Computed values

Compound; Symmetry; System; Method; Remark; Surface energy [J/m2]
Rb₂Cs₂O(100) slab; Pbam; -; r²SCAN+rVV10; perhaps lowered by a distortion; 0.13
RuTa₂(001) slab; I4/mmm; -; PBEsol; -; 2.76
Al₂Co₃B₂(061) slab; Cmmm; -; r2SCAN; -; 1.78
hexagonal Ni₂Si(101̄2) slab; -; without spin polarization; r2SCAN; -; 1.96
SnCdGeAsP(001) slab; P1; -; r2SCAN; -; 0.75
Fe₈Mn(32̄1̄2) slab; R3̄; -; r2SCAN; -; 2.47
AlCoRh₂(110) slab; Fm3̄m; -; r2SCAN; -; 2.06
Mn₄Y₈Ba₅O₂₁(121) slab; I4/m; -; r²SCAN+U; may be polar; 1.13
Pd₃LaSe₄(210) slab; Pm3̄n; -; r2SCAN; -; 0.77
Mo₄Nb(011̄8) slab; R3̄m; -; r2SCAN; -; 3.10
BiSbS₃(201) slab; Pnma; -; r²SCAN+rVV10; -; 0.34
Al₃AuHf₂(123̄2) slab; R3̄m; -; r²SCAN+rVV10; -; 2.18
α-Ca(311) slab; -; -; r2SCAN; -; 0.56
Zn₁₂Sc(100) slab; I4/mmm; -; r2SCAN; -; 1.12
ordered Bi₂Te₂.₅S₀.₅(101̄7) slab; R3̄m; -; r²SCAN+rVV10; -; 0.47
Pt₂CsP₂(105) slab; I4/mmm; -; r2SCAN; -; 0.18
Zn₂GeSe₄(101) slab; I4̄; -; r²SCAN+rVV10; may be polar; 0.77
BaAg2; Imma; (11-22) surface; r2SCAN; -; 0.57
Bi₆Ca₅O₈Cl₁₂(123) slab; Immm; -; r2SCAN; -; 0.53
AlSc₄N₃(101̄0) slab; P6₃/mmc; -; r2SCAN; -; 1.44
Cu₄NiHo(010) slab; Cmmm; without spin polarization; r2SCAN; -; 1.71
In₃AsSe₆(010) slab; P1̄; -; r²SCAN+rVV10; -; 0.26
cubic Na₃SbSe₄(211) slab; -; -; r2SCAN; may be polar; 0.39
Ag₂SO₃(101) slab; P2₁/c; -; r²SCAN+rVV10; -; 0.53
Ir₃Re(202̄1) slab; P6₃/mmc; -; r2SCAN; -; 2.96
Pt₃Si₄(203̄) slab; C2/m; -; r2SCAN; -; 1.15
ZrHf₂Ge₂(211) slab; P4/mbm; -; r2SCAN; -; 1.82
ZnZrHf₂N(001) slab; Cmcm; -; r2SCAN; -; 2.06
In₂IrSr(041) slab; Cmcm; -; r2SCAN; -; 0.88
HgNi₂Tb₆(101) slab; Immm; without spin polarization; r2SCAN; -; 1.12
Ni₈Fe₂Ge(311̄) slab; C2/m; -; r2SCAN; -; 2.23
PbAg₂F₈(010) slab; C2/m; -; r²SCAN+rVV10; -; 0.36